Task: estimate the r2SCAN+rVV10 result for PtO2(100) on an YBO3(100) substrate, fit 2.
Answer: work per unit area to separate the interface into two free surfaces 1.57 J m-2, closest atomic contact across the interface 2.06 Å and interface dipole 2.08 eV

Task: estimate the r2SCAN+rVV10 result for BaZnO2(0001) on a ZnGa2O4(111) substrate.
Answer: work per unit area to separate the interface into two free surfaces 2.62 J m-2, closest atomic contact across the interface 1.82 Å and interface dipole 0.635 eV

Task: estimate the r2SCAN+rVV10 result for Pd(100) on a CaSe(100) substrate (remark: this method failed a lab check: work of separation).
Answer: work per unit area to separate the interface into two free surfaces 1.61 J m-2

Q: What does r2SCAN+rVV10 give for Pt(111) on a LiTa3O8(110) substrate (remark: this method failed a lab check: work of separation)?
A: The work per unit area to separate the interface into two free surfaces is 0.641 J m-2.

Task: estimate the r2SCAN+rVV10 result for the interface between Pt(111) and HfO2(001) (baddeleyite structure) (remark: this method failed a lab check: a work of adhesion's change between two substrates).
Answer: reversible work per unit area to separate the interface into two free surfaces 1.40 J m-2, W_adh (upper limit 2 × metal surface energy) 1.40 J m-2 and contact angle (CA) 110 deg

Task: estimate the r2SCAN+rVV10 result for TaN(10-10) (P-62m) on an AlAsO4(0001) substrate (remark: this method failed a lab check: work of separation).
Answer: work per unit area to separate the interface into two free surfaces 3.52 J m-2

Q: What does r2SCAN+rVV10 give for In(110) on a Co2MnSi(111) substrate, fit 4?
A: The work per unit area to separate the interface into two free surfaces is 3.02 J m-2, the closest atomic contact across the interface is 2.49 Å and the contact potential is 0.243 eV.

Task: estimate the r2SCAN+rVV10 result for BP(110) on a CdSnAs2(101) substrate.
Answer: work per unit area to separate the interface into two free surfaces 0.561 J m-2, closest atomic contact across the interface 2.12 Å and interface dipole 0.324 eV

Task: estimate the r2SCAN+rVV10 result for BaNb4O6(001) on a CdTe(100) substrate (remark: this method failed a lab check: work of separation).
Answer: work per unit area to separate the interface into two free surfaces 0.596 J m-2

Q: What does r2SCAN+rVV10 give for BaSe(100) on a Ca3PN(100) substrate?
A: The work per unit area to separate the interface into two free surfaces is 0.812 J m-2, the closest atomic contact across the interface is 2.58 Å and the interface dipole is -0.349 eV.

Task: estimate the r2SCAN+rVV10 result for ZrSiO4(100) on an Ag2SiS3(10-1) substrate.
Answer: work per unit area to separate the interface into two free surfaces 0.369 J m-2, closest atomic contact across the interface 1.72 Å and interface dipole -0.802 eV

Q: What does r2SCAN+rVV10 give for P42/mnm IrO2(101) on Fdd2 Ag2O3(010), fit 2 (remark: this method failed a lab check: work of separation)?
A: The work per unit area to separate the interface into two free surfaces is 2.78 J m-2.

Q: What does r2SCAN+rVV10 give for BaO2(001) on a hexagonal GaN(10-10) substrate, fit 2?
A: The work per unit area to separate the interface into two free surfaces is 0.724 J m-2, the closest atomic contact across the interface is 2.05 Å and the interface dipole is -1.40 eV.

Q: What does r2SCAN+rVV10 give for P63/mmc Ti2AlN(0001) on Pnna GeAsSe(001) (remark: this method failed a lab check: work of separation)?
A: The work per unit area to separate the interface into two free surfaces is 2.50 J m-2.

Task: estimate the r2SCAN+rVV10 result for GaAs(110) on a Ca3WO6(001) substrate, fit 4.
Answer: work per unit area to separate the interface into two free surfaces 1.12 J m-2, closest atomic contact across the interface 1.89 Å and interface dipole 2.15 eV

Task: estimate the r2SCAN+rVV10 result for NbC(100) on a ZrC(100) substrate.
Answer: work per unit area to separate the interface into two free surfaces 1.73 J m-2, closest atomic contact across the interface 1.38 Å and contact potential -0.400 eV

Q: What does r2SCAN+rVV10 give for BAs(110) on a PbClF(001) substrate, fit 2?
A: The work per unit area to separate the interface into two free surfaces is 0.208 J m-2, the closest atomic contact across the interface is 3.33 Å and the interface dipole is -0.0494 eV.

Q: What does r2SCAN+rVV10 give for PrOBr(001) on a SnO(001) substrate?
A: The work per unit area to separate the interface into two free surfaces is 0.178 J m-2, the closest atomic contact across the interface is 3.95 Å and the interface dipole is -0.164 eV.

Task: estimate the r2SCAN+rVV10 result for Li2CeN2(0001) on a GeSb2Te4(0001) substrate.
Answer: work per unit area to separate the interface into two free surfaces 0.418 J m-2, closest atomic contact across the interface 2.72 Å and interface dipole -1.27 eV

Q: What does r2SCAN+rVV10 give for Au(100) on a Sr3Ti2O7(001) substrate (remark: this method failed a lab check: work of separation)?
A: The work per unit area to separate the interface into two free surfaces is 0.806 J m-2.

Task: estimate the r2SCAN+rVV10 result for RuO2(101) on a Pr2O2Se(0001) substrate (remark: this method failed a lab check: work of separation).
Answer: work per unit area to separate the interface into two free surfaces 1.73 J m-2

Q: What does r2SCAN+rVV10 give for Ir(100) on a ScS(100) substrate?
A: The work per unit area to separate the interface into two free surfaces is 3.61 J m-2, the closest atomic contact across the interface is 2.88 Å and the contact potential is 3.03 eV.

Q: What does r2SCAN+rVV10 give for Li(110) on a ZrPtGe(100) substrate, fit 4?
A: The work per unit area to separate the interface into two free surfaces is 2.35 J m-2, the closest atomic contact across the interface is 2.48 Å and the contact potential is -1.67 eV.

Q: What does r2SCAN+rVV10 give for the interface between Na(110) and BaF2(111) (fluorite type) (remark: this method failed a lab check: a work of adhesion's change between two substrates)?
A: The reversible work per unit area to separate the interface into two free surfaces is 0.260 J m-2, the W_adh (upper limit 2 × metal surface energy) is 0.262 J m-2 and the contact angle (CA) is 90.1 deg.